Computed values

Within DFT (PBEsol), tetragonal Ti2HfN3 [I4/mmm, no. 139] (+2.4% (100) biaxial strain) is found to have a density of electronic states g(E) within roughly 0.2 eV on either side of the Fermi level of 0.373 states/eV per atom, a total energy per atom referenced to zero strain of 18.98 meV/atom and a mean in-plane normal stress in the tension-positive convention of 12.39 GPa.
orthorhombic Cd2CaS3 [Cmmm, no. 65] was studied in r2SCAN meta-GGA, where its density of electronic states g(E) within roughly 0.2 eV on either side of the Fermi level equals 0.126 states/eV per atom.
W2MoN3 [Amm2] was studied in r2SCAN meta-GGA, where its density of electronic states g(E) within roughly 0.2 eV on either side of the Fermi level equals 0.517 states/eV per atom.
rhombohedral GaIn2As2P5 [R3m, no. 160] was studied in SCAN, where its density of electronic states g(E) within roughly 0.2 eV on either side of the Fermi level equals 0.093 states/eV per atom.
Within DFT (PBEsol), MoIrCoNi [Pmmm] (+4.5% shear strain between [100] and [001]) is found to have a density of electronic states g(E) within roughly 0.2 eV on either side of the Fermi level of 1.102 states/eV per atom, a ⟨vF⟩ of 2.438 10⁵ m/s, a total energy per atom referenced to zero strain of 11.53 meV/atom and a shear stress component of 6.528 GPa.
Within PW91, WMoSi4 [C2/m] (+1.5% shear strain between [001] and [010]) is found to have a density of electronic states g(E) within roughly 0.2 eV on either side of the Fermi level of 0.081 states/eV per atom.
Within SCAN, hexagonal Pd5La [P6/mmm, no. 191] (-1.5% (0001) biaxial strain) is found to have a density of electronic states g(E) within roughly 0.2 eV on either side of the Fermi level of 0.730 states/eV per atom, a total energy per atom referenced to zero strain of 6.096 meV/atom and a mean in-plane normal stress in the tension-positive convention of -3.899 GPa.
Within DFT-LDA, tetragonal NiCo2Mn [P4/mmm, no. 123] is found to have a density of electronic states g(E) within roughly 0.2 eV on either side of the Fermi level of 1.520 states/eV per atom, a ⟨vF⟩ of 2.261 10⁵ m/s, a near-EF spin polarization of 45.08 % and a largest on-site spin moment of 1.904 μ_B.
A two-dimensional (2D) nanosheet of TiSSe (under an in-plane biaxial strain of -2.4%) was studied in BLYP, where its density of electronic states g(E) within roughly 0.2 eV on either side of the Fermi level equals 0.223 states/eV per atom, its total energy per atom referenced to zero strain equals 11.74 meV/atom and its mean in-plane 2D stress (positive = tensile) equals -2.213 N/m.
trigonal MoNbS3Se [P3m1, no. 156] (uniaxial [1-100] strain of +1%) was studied in DFT-LDA, where its density of electronic states g(E) within roughly 0.2 eV on either side of the Fermi level equals 0.455 states/eV per atom.
Within BLYP, trigonal CuCoW [P3112, no. 151] is found to have a density of electronic states g(E) within roughly 0.2 eV on either side of the Fermi level of 1.033 states/eV per atom.
orthorhombic SnMn2S4 [Cmmm, no. 65] was studied in DFT (PBE) (remark: doubtful), where its density of electronic states g(E) within roughly 0.2 eV on either side of the Fermi level equals 0.088 states/eV per atom.
Within DFT (PBEsol), TaTi3Si4 [Pmmm] (+1% uniaxial strain along [001]) is found to have a density of electronic states g(E) within roughly 0.2 eV on either side of the Fermi level of 0.559 states/eV per atom, a total energy per atom referenced to zero strain of 0.482 meV/atom and an applied uniaxial stress (σ > 0 for tension) of 1.464 GPa.
SnPb2SiGe4 [Amm2] (+1.5% biaxial strain in the (010) plane) was studied in LAK (remark: doubtful: the average over energy may be far from the value at the Fermi level itself, and can even change the other way), where its density of electronic states g(E) within roughly 0.2 eV on either side of the Fermi level equals 0.068 states/eV per atom.
rhombohedral SnNb3Zr3Sb [R3, no. 146] (strained +3.38% in shear between [1-100] and [0001]) was studied in r2SCAN meta-GGA, where its density of electronic states g(E) within roughly 0.2 eV on either side of the Fermi level equals 1.190 states/eV per atom.
Within BLYP, rhombohedral V3AlO6 [R3, no. 146] is found to have a density of electronic states g(E) within roughly 0.2 eV on either side of the Fermi level of 0.680 states/eV per atom, a near-EF spin polarization of 99.94 % and a largest on-site spin moment of 1.855 μ_B.